Task: estimate the PBEsol ΔSCF on r2SCAN+rVV10 geometries result for a C atom (bonded to 2 H, C and Al; C-C 1.54 Å, C-Al 2.00 Å; one of 2 alike) of intact adsorbed Al(iBu)3 on α-cristobalite SiO₂(101) with 4.9 Q³ silanols/nm² (coverage 0.61 per nm²) (remark: not checked against measurements).
Answer: core-level C 1s binding-energy shift (relative to C bonded to 2 H, C and Al in gaseous Al(iBu)3) -0.65 eV

Task: estimate the transition-state theory with Eckart tunneling on PBE0-D3(BJ)//ωB97X-D3(BJ) result for the gas-phase oxidative-addition reaction [Ir(acac)(CO)] + CH₃CH₂I → [Ir(C₂H₅)(acac)I(CO)] (acac: acetylacetonate) (remark: the same calculation in ωB97M-V missed its lab check on rates; overstated, as the saddle lies below the reactants; may be far slower at low pressure; backside and radical paths weren't searched).
Answer: log10 rate constant (cm3 molecule-1 s-1, 100 °C, high-P limit) -9.7, log10 rate constant (cm3 molecule-1 s-1, 200 °C, high-P limit) -9.7, log10 rate constant (cm3 molecule-1 s-1, 300 °C, high-P limit) -10.1 and log10 rate constant (cm3 molecule-1 s-1, 400 °C, high-P limit) -10.8

Q: What does r2SCAN-D4//ωB97X-D3(BJ) give for the gas-phase ligand exchange SiH3N(CH3)2 + Al(C2H5)3 → SiH3CH2CH3 + Al(N(CH3)2)(C2H5)2 (remark: not checked against measurements)?
A: The heat of reaction ΔH at 298 K is -55.6 kJ mol⁻¹.

Task: estimate the LAK on r2SCAN geometries result for heavily Te-doped 4H-SiC (P6_3mc) with 2.78% substitution on the Si sublattice (1.3×10²¹ cm⁻³) (periodic array of neutral dopants, site beside 4 C (quasi-cubic), at the undoped r2SCAN lattice, site symmetry m, no spin-orbit coupling) (remark: not checked against measurements; another form is close in energy, and other methods may prefer it).
Answer: calculated mean energy of the Te p level in the gap (above the valence band edge) 2.09 eV, calculated bottom of the Te p level in the gap (above the valence band edge) 1.92 eV, calculated top of the Te p level in the gap (above the valence band edge) 2.30 eV, occupation of the Te p level between the VBM and CBM 100 % and share on Te of the Te p level in the gap 33 %

Q: What does r²SCAN give for the Mo_Cu + B_i defect complex in cubic copper (Fm3̄m, No. 225) (108-site supercell, 2.29 Å apart, sharing 3 host neighbours, B beside 6 Cu)?
A: The nearest B–Cu separation is 1.93 Å.

Q: What does r2SCAN+rVV10//rev-vdW-DF2 give for the reaction Si3H8* → SiH3SiHSiH3* + H* on Si-terminated CoSi2(111) precovered with 6.3 CH2CHCH2 per nm² (1.12 nm² cell) (remark: the same calculation in rev-vdW-DF2 missed its lab check on clean surfaces' barriers; the surface itself rearranges; the search may have missed a lower arrangement of the layer; the barrier may be too low, as DFT didn't follow the whole path)?
A: The ETS − EIS, with the adsorbed reactant as initial state is 2.35 eV and the transition-state energy relative to the gas-phase reactant is 1.91 eV.

Task: estimate the rev-vdW-DF2 result for the reaction Ru(CH3)Cp(CO)* → RuCp(CO)* + CH3* on Ru(0001).
Answer: Ru-C bond length in the transition state (breaking bond) 2.56 Å, rigid-slab imaginary frequency at the first-order saddle point, given as a positive number 119 1/cm, Bader charge on the adsorbate in the transition state (net) -0.32 e and E_ZPE(TS) − E_ZPE(IS) -0.04 eV

Q: What does r2SCAN + dilute-defect thermodynamics give for an aluminum self-interstitial in cubic ScAl (Pm3̄m, No. 221) (remark: not checked against measurements; a host atom left its site as it relaxed; may not be converged with the cell's size; may depend on the cell's size)?
A: The effective energy of formation of the defect at low temperature, stoichiometric crystal is 3.64 eV.